Calculations on Pd3Ru3Ta2 (space group Pmmm, #47) with optPBE-vdW yield a density of states within about 0.4 eV of the Fermi energy of 0.776 states/eV per atom. With r²SCAN, we obtain for a neutral copper vacancy defect (VCu) in Ba2CuNi (space group R3m, #160) (28-atom host supercell) a density of states within about 0.4 eV of the Fermi energy of 0.804 states/eV per atom.